Calculated properties

crystal, space group, case, method, remark, result
H interstitial defect in amorphous InGaZnO4, -, "charge state q = -1, hydroxyl with r(O–Zn) = 1.95, 2.17 Å, r(O–In) = 2.27 Å and r(H···O) = 2.1 Å to the next O", r²SCAN, a learned potential made the glass; this method's wavenumbers just missed their lab check, "ω(O-H), harmonic stretch 3622 1/cm; O–H distance 0.972 Å; Bader atomic charge of H 0.58 e"
SrCu4As2, R-3m, structure optimized with r2SCAN, r2SCAN+SOC + Boltzmann transport with a constant mean free path, the same calculation in r2SCAN missed its lab check, "ordinary Hall effect (OHE) coefficient in a weak a-axis magnetic field at 295 K (negative for electrons) -12.0 ×10⁻¹⁰ m³/C; normal Hall coefficient at 295 K in a weak magnetic field parallel to c (negative for n-type conduction) 7.17 ×10⁻¹⁰ m³/C; ordinary RH at 295 K (low-field limit, directional average, negative if electron-like) -5.58 ×10⁻¹⁰ m³/C"
the gas-phase dissociation TiF2(NH2) → TiF2 + NH2, -, -, CCSD(T)//ωB97X-D3(BJ), not checked against measurements, bond dissociation energy (BDE) at 0 K 4.25 eV
H interstitial in an electrode/dielectric/electrode stack of (010)-oriented monoclinic HfO2 between TiN(001), -, "in monoclinic HfO2, 7.8 Å from the outermost electrode plane at interface 1, 9.4×10¹³ cm⁻²", LAK, one site in one model, formal charge state of the defect at the electrode's EF -1 e; Bader electron transfer from the defect to the electrode -0.45; QTAIM atomic charge of H -0.59 e
"a-SiC:H (42 at.% H, Si40C44H60)", -, "one Ne atom, closest guest–host pair Ne···H at 1.93 Å, in one cell's bottleneck centred 1.71 Å from the nearest atom of the glass without the guest", r2SCAN on r2SCAN+rVV10 geometries, not checked against measurements; the glass is a bond-switching model, "activation energy for permeation, from the gas phase to the top of the easiest path through the glass 0.56 eV; activation energy for diffusion, from the most stable site to the top of the easiest path through the glass 0.55 eV"
decomposition of surface-bound CH3C(C)C(CH2)CH3 to surface-bound CH3C(CH2)C(C)CH2 and hydrogen adatom on Ru(10-15), -, -, harmonic transition-state theory on rev-vdW-DF2, this method missed its lab check on barriers, "log10 of the rate constant of the forward reaction in s⁻¹ at 200 °C 12.1; log10 of the rate constant of the forward reaction in s⁻¹ at 300 °C 12.2; log10 of the rate constant of the forward reaction in s⁻¹ at 400 °C 12.3; log10 kb (s⁻¹ per site, unit coverages) at 300 °C 7.6"
the gas-phase dissociative ionization e⁻ + MoO2(Me-amd) → MoO2⁺ + Me-amd + 2 e⁻, -, "Me-amd: N,N'-dimethylacetamidinato", PBE0-D3(BJ)//ωB97X-D3(BJ), not checked against measurements, thermochemical threshold at 0 K 13.71 eV
interstitial O in a stack of amorphous HfO2 and amorphous SiO2 between TiN(001) electrodes with 1.7 more O per nm², -, "3.2 Å inside the electrode from interface 1 (with the amorphous HfO2), 8.6×10¹³ per cm²", r²SCAN, one site in one model; only its sign was checked against measurements, "change in n-type Schottky barrier height, ΔSBH_n (positive with rising EWF) -0.03 eV"